First-principles data

HSE06+D3(BJ)-ATM gives trigonal As2Mg4O9 (No. 165) (P-3c1 ordering, 50% unlike pairs) a calculated direct band gap of 4.933 eV.